barium chromium ruthenium oxide Ba2CrRuO6 (P-6m2) by r2SCAN → largest atomic moment 2.08 μB, magnetisation 0.00 T
V3Sb2 (C2/m) by r²SCAN+rVV10 → magnetic moment 0.3 μB per atom